HCHO* decomposition to HCO* + H* over Ir(111) in the presence of coadsorbed ethylcyclopentadienyl (EtCp) at 1.9 nm⁻², surface cell area 1.61 nm² by optB88-vdW//rev-vdW-DF2 (remark: the same calculation in rev-vdW-DF2 missed its lab check on clean surfaces' barriers; the saddle is mainly another motion than the bond's breaking) → activation energy from the adsorbed reactant 0.16 eV, reverse Ea relative to isolated adsorbed products 0.61 eV
ZB indium(III) phosphide, phosphorus–phosphorus complex (P_In–P_In), charge -2, C1 symmetry, local vibrational mode: the 10th highest of 10 found about its light atoms, shared by the defect's P and P, in a phonon gap by DFT-r2SCAN (remark: further local modes may be missing) → fractional contribution of one of the defect's two phosphorus atoms to the kinetic energy of the mode 0.37, modal KE fraction on the other defect P 0.17, fractional contribution to the mode kinetic energy from one P neighbor 2.23 Å from the defect's P 0.14, fractional contribution to the mode kinetic energy from one P neighbor 2.22 Å from the defect's P 0.09, fractional contribution to the mode kinetic energy from one P neighbor 2.25 Å from the defect's P 0.06, fractional contribution to the mode kinetic energy from one P neighbor 2.17 Å from the defect's P 0.04
baddeleyite (zirconium oxide), magnesium–tantalum complex (Mg_Zr–Ta_Zr), charge 0, spin 1/2, about C1 symmetry, nucleus: Zr with 7 O at 2.03 to 2.27 Å, 2.2 Å from the atom with the most spin by DFT-HSE06 (remark: this charge is never the stable one; the isotropic part lacks core polarization) → b(⁹¹Zr) (axial hf coupling, A∥ = a + 2b) 0.65 MHz
o-hafnium dioxide [Pca21], silicon–silicon complex (Si_Hf–Si_Hf), charge +1, spin 1/2, about C1 symmetry, nucleus: Hf with 7 O at 2.03 to 2.29 Å, 3.71 Å from the atom with the most spin by DFT-HSE06 (remark: a lower, rearranged state exists; the electron may be partly the host's own; the isotropic part lacks core polarization) → isotropic hyperfine coupling constant of ¹⁷⁷Hf -4.25 MHz, ¹⁷⁷Hf dipolar HFC A_dip (A∥ = A_iso + 2A_dip) -0.12 MHz
α-aluminium oxide, yttrium–zirconium complex (Y_Al–Zr_Al), charge -1, spin 1, about C1 symmetry, nucleus: Zr with 6 O at 2.09 to 2.22 Å, part of the defect and with the most spin by DD-PBE0 on HSE06 geometries → atomic spin population (Voronoi partitioning) 1.113 electrons
an N vacancy with added 2 H near the interface of Si3N4 on Si(001), 3.7 Å into the amorphous Si3N4 from interface 1 by DFT-HSE06 (remark: one site in one model; the passivant doesn't stay bonded at the defect) → net spin polarization N↑ − N↓ in charge state +1 0.00 μB
Ge(100)-p(2×2) (clean, buckled dimers), intact adsorbed SiH(NMe2)3, coverage = 0.78/nm2 by r²SCAN on r²SCAN+rVV10 geometries → ΔE_vac relative to the adsorbate-free surface -1.73 eV
cyclo[C(CH3)CH(Si)CHCHCH] adsorbed on Sc/Si-terminated ScSi(010) (axes c < a < b) by rev-vdW-DF2 (remark: some starts fell apart, so it may be short-lived) → shortest C–Sc bond length between adsorbate and surface 2.79 Å, minimum Si-Si bond length between adsorbate and surface 2.34 Å, shortest Si–Sc bond length between adsorbate and surface 2.72 Å, longest C–C bond in the adsorbed species 1.50 Å, C-Si bond length of the adsorbed species 2.02 Å
wolfram [Im-3m], ordered alloy formed by replacing 1 out of every 16 W atoms with Te, uncharged W15Te ordered cell, symmetry Pm-3m, pulled along [100] under uniaxial stress by DFT-r2SCAN → ΔV/V0 at 15% tensile strain 4.3 %, ΔV/V0 at 16.2% tensile strain 4.4 %, ΔV/V0 at 17.5% tensile strain 4.4 %
I transfer from adsorbed SiFI2 to the Mo/Si-terminated tetragonal MoSi2(110) surface to give SiFI* and I* by harmonic transition-state theory on optB88-vdW//rev-vdW-DF2 (remark: the same calculation in rev-vdW-DF2 missed its lab check on barriers) → log10 k_fwd (s⁻¹) at 200 °C 11.1, log10 k_fwd (s⁻¹) at 300 °C 11.4, log10 k_fwd (s⁻¹) at 400 °C 11.5, log10 of the site-normalized backward rate constant in s⁻¹ at unit coverages, 300 °C 12.8
near-interfacial V_O in an amorphous ZrO2/Al2O3 bilayer, both layers amorphous, 0.1 Å into the amorphous Al2O3 from interface 1, total charge +2, reaction: H in the O vacancy + H on a nearby anion → the vacancy + H2 by DFT-r2SCAN (remark: one path at one site in one model; may include a change elsewhere in the stack; only H's modes are counted, with one too many at the saddle; not checked against measurements) → ΔZPE of the forward barrier for H -0.075 eV, ZPE correction to the forward barrier (D) -0.053 eV, zero-point energy correction to the reverse barrier for hydrogen 0.013 eV, zero-point vibrational energy correction to the reverse activation barrier, deuterium isotope 0.009 eV, reaction ZPE change, products minus reactants, with ¹H -0.087 eV, ZPE correction to the reaction energy (D) -0.062 eV
zircon-type hafnium orthosilicate, hafnium-site scandium, charge 0, spin 1/2, about C1 symmetry, nucleus: O with 1 Si at 1.67 Å, 1 Hf at 2.16 Å and 1 Sc at 2.71 Å, with the most spin by DFT-HSE06 (remark: a lower, rearranged state exists) → p-orbital spin population in the atom's PAW sphere 0.556 electrons
the reaction HCOOH* → COOH* + H* on Mo(110) precovered with 2.3 (EtCp) per nm², 1.75 nm² cell by rev-vdW-DF2 (remark: this method missed its lab check on clean surfaces' barriers; the barrier may be far too high, as the path may not begin at the reactant's lowest pose; any barrier to entering the layer is left out) → apparent activation energy relative to the gas-phase reactant -1.08 eV
C-type yttrium(III) oxide, yttrium-site aluminum, charge +2, spin 1, on the Y site with 6 O at a mean 2.28 Å, about C2 symmetry, nucleus: Y with 6 O at 2.24 to 2.37 Å, 4.96 Å from the atom with the most spin, mean of 2 alike by r²SCAN on HSE06 geometries (remark: the isotropic part lacks core polarization) → A_iso(⁸⁹Y) -0.17 MHz, axial component b of the ⁸⁹Y hyperfine tensor (where A∥ = a + 2b) -0.49 MHz
wurtzite aluminium nitride, germanium–silicon complex (Ge_Al–Si_Al), charge -1, spin 1/2, about Cs symmetry, nucleus: Al with 4 N at 1.83 to 1.95 Å, 3.24 Å from the atom with the most spin, mean of 2 alike by r²SCAN on HSE06 geometries (remark: this charge is never the stable one; the isotropic part lacks core polarization) → ²⁷Al Fermi contact coupling A_iso 9.24 MHz, b(²⁷Al) = (A∥ − A_iso)/2 0.73 MHz
amorphous In-Ga-Zn oxide (In:Ga:Zn = 5:1:3), interstitial H (charge 0; as H on metal; nearest metals Zn at 1.8 Å, In at 2.0 Å, In at 2.7 Å, Zn at 2.9 Å and Zn at 3.6 Å) by DFT-HSE06 (remark: not checked against measurements; a learned potential made the glass; the structure isn't a minimum in HSE06) → −U/2 with U = E(q+1) + E(q−1) − 2E(q), positive if this form is never stable, counting only the hydride at -1 2.33 eV
non-crystalline In–Ga–Zn oxide with [In]:[Ga]:[Zn] = 10:1:1, In atom (with a share of the trapped electrons; neighbours O at 2.16, 2.18 and 2.19 Å; nearest metal In at 3.20 Å; 1.82 Å from the defect) at an O vacancy (charge 0; the missing O was bonded to 4 In; nearest metals In at 1.8 Å, In at 2.0 Å, In at 2.4 Å, In at 2.7 Å and In at 3.9 Å) by r²SCAN ΔSCF (remark: not checked against measurements; a learned potential made the glass) → indium 3d core-level binding energy minus its mean value in the film without defects -0.28 eV
bare NiSi(010), in the setting Pnma, whose b is the shortest axis, surface Ni atom (bonded to 4 Si, and to 2 C of the adsorbate; 0.2 Å above the adsorbate-free surface's top heavy atom) beside intact adsorbed CoCp(CO)2, coverage 0.89 per nm² by r²SCAN ΔSCF on r²SCAN+rVV10 geometries (remark: its lab check passed, but had no case like this; the thin slab distorts; the surface is metastable, as it has a lower form; partly dissociated, with a bond stretched by over 18%) → ΔBE(Ni 2p3/2) vs. the substrate peak -0.58 eV, final-state (screening) contribution to the Ni 2p3/2 binding energy shift from the substrate line -0.01 eV
Al-vacancy defect near the interface of pseudomorphically strained Al0.5Ga0.5N on GaN(0001), d = 1.6 Å from interface 1 into Al0.5Ga0.5N, the Ga face (0001) of GaN against Al0.5Ga0.5N, 4-fold N coordination by HISS (remark: one site in one model; a metastable level in HSE06; the defect moves or rebonds away from this site; a broken-symmetry spin state; the same calculation in HSE06 missed its lab check) → (+2/+1) charge transition level above the VBM of GaN 0.61 eV
polar o-phase (Pca21) HfO2 (100) film with 6 layers of metal ions and vacuum on both sides, clean 1×2 slab, polar direction c, 1 V_O and 1 substitutional Ca on Hf sites per 51 Å² cell, dopants in cation layer 1 (surface) by r²SCAN+rVV10 (remark: not checked against measurements; the doped film is only metastable) → ΔE_sol per Ca, B1 CaO → m-HfO2 -0.164 eV per Ca, dopant-induced shift in the vacuum-level step ΔE_vac (dopant side minus far side) -0.90 eV
InGaZnO4 [P2/m], Tc on Ga's site, Ga and Zn ordered in rows, charge 0, spin 2, about Cs symmetry, nucleus: O with 1 Ga at 1.84 Å, 1 Zn at 1.99 Å and 1 Tc at 2.03 Å, 2.03 Å from the atom with the most spin, mean of 2 alike by r²SCAN on HSE06 geometries → eQV_zz/h at the ¹⁷O nucleus 3.94 MHz, atomic spin population (Voronoi partitioning) 0.154 electrons
the aqueous cleavage of the Si-C bond of SiF3-CH3 (a cluster model of a low-k organosilicate) by water, 1 further explicit water, in pure water, associative path by PBE0-D3(BJ)/SMD//B3LYP-D4 (remark: this method missed its lab check; a structure keeps a stray imaginary mode) → Gibbs free energy of the first transition state (Si-O bond formation) relative to the separated reactants at 25 °C 36.6 kJ/mol
polar o-phase (Pca21) Hf0.5Zr0.5O2 (001) film with 8 layers of metal ions and vacuum on both sides, polar c axis, alternating Hf and Zr planes, relaxed in-plane lattice parameters, as-cut areas used, clean surfaces labeled by the as-cut polarization by r²SCAN+rVV10 (remark: this method missed its lab check; the film left that phase as it relaxed, and what it became depends on the search) → interlayer relaxation between cation layers 7 and 8 relative to the bulk (numbered from the positive polar surface) 4.1 %
pristine (110) facet of rutile-phase SnO2, etch step *OH + *OH → *O + H2O(g) (H2O forming from OH and a neighbouring OH; once the site has reacted with 2 HCl), 1.29 nm² surface cell by RPBE//r²SCAN+rVV10 (remark: not checked against measurements; a better way to the gas may need less; sensitive to the slab's thickness; the initial surface may have a lower form) → effective barrier (largest energy rise from an earlier to a later state along the pathway, including desorption) 2.52 eV
titanium trialuminide [I4/mmm], rhenium diffusion by exchange with a vacancy, begun from Re on an Al site and an Al vacancy, lowest pair configuration with Re relocated to an Ti site by optB86b-vdW on r²SCAN geometries (remark: not checked against measurements; activation energies built on it missed their lab check) → activation energy for migration within the (001) plane 1.50 eV, upper bound on the migration barrier for three-dimensional diffusion 2.01 eV, highest transition-state energy among the impurity hops, referenced to the ground-state impurity–vacancy complex 1.50 eV
a shorted capacitor of wurtzite AlN (0001) between Ru(0001) electrodes, 8 cation planes thick, hcp Ru strained to fit the film, abrupt single-domain model, with 1/3 N removed for each outermost cation at its top interface by RPBE on r²SCAN+rVV10 geometries (remark: not checked against measurements) → [E(P↑) − E(P↓)]/A 0.42 J m-2
reaction Al(hfac)Cl* → Al(hfac)* + Cl* on Al/Cu-terminated η2-CuAl(001) (axes b < c < a), hfac: hexafluoroacetylacetonate by RPBE//rev-vdW-DF2 → activation energy from the adsorbed reactant 0.80 eV
hexagonal Laves phase YOs2, J ⟂ [11-20] within the (0001) surface plane, single crystal, Fuchs-Sondheimer-type diffuse surfaces with p = 0 by PBEsol + a Boltzmann size-effect model (remark: not checked against measurements; its bulk resistivity comes from a calculation that missed its lab check; the phonons aren't converged; the lattice has imaginary phonons at 295 K in one or more functionals; the mean free path is too short for Boltzmann transport to be reliable) → square-wire resistivity at 295 K and 5 nm linewidth 110 μΩ·cm, square-wire resistivity at 295 K and 10 nm linewidth 97.5 μΩ·cm, square-wire resistivity at 295 K and 20 nm linewidth 91.8 μΩ·cm
interstitial H near the interface of HfO2/SiO2 on Si(001) (model 2), 0.6 Å into the Si from interface 4, the lower (001) face of Si against SiO2, bonded to 1 O at charge +1, bonded to 1 Hf + 1 Si at charge -1 by HISS (remark: one site in one model; its depth differs with its charge; the same calculation in HSE06 missed its lab check) → effective correlation energy U_eff at charge state 0 -1.70 eV
gaseous SnBr2, name: tin dibromide by binary-encounter-Bethe (BEB) theory on G0W0 levels//ωB97X-D3(BJ) (remark: this method missed its lab check) → maximum total electron ionization cross section σ_max 13.4 Å²
substrate-free Hf0.5Zr0.5O2 film 6 cation layers thick, cut parallel to the (001) plane of the antipolar Pbca crystal, indexed on a 10.0 × 5.2 × 5.1 Å cell, Hf and Zr in alternate planes, bare, doped with 1 La for Hf and 1 interstitial H per 53 Å² cell, dopants in the outermost cation layer by r²SCAN+rVV10 (remark: not checked against measurements; includes a lasting rearrangement of the host; the k-mesh can miss a band edge) → ionisation energy at the face closer to the dopants 6.60 eV, E_vac − E_VBM at the far surface 7.07 eV, electron affinity of the surface near the dopants 2.62 eV, electron affinity χ on the far side of the film 3.09 eV, computed bandgap energy (counting any surface states) 3.98 eV
zircon (ZrSiO4), lanthanum–hydrogen complex (La_Zr–H_i), charge -1, spin 1/2, about C1 symmetry, nucleus: Si with 4 O at 1.59 to 1.68 Å, 3.94 Å from the atom with the most spin by DD-PBE0 on HSE06 geometries (remark: this charge is never the stable one) → atomic spin population (Voronoi partitioning) 0.001 electrons